DFT results

According to r2SCAN+U fit to orders, CrO₇V₃ (P1̄) has a Curie-Weiss temperature from energy mapping of 81 K and a Curie temperature TC in the mean-field approximation (energy-mapping method) of 198 K.

According to r2SCAN+U fit to orders, CrGe₂O₆ (Fdd2) (transition: Curie) has a Curie-Weiss temperature from energy mapping of 228 K.

According to r2SCAN+U fit to orders, bismuth manganite (BiMnO₃) (R3) (remark: from a doubtful fit) has a Curie-Weiss temperature from energy mapping of 1094 K. In the lab, BiMnO3 (phase not stated) shows a Curie-Weiss temperature of 126 K.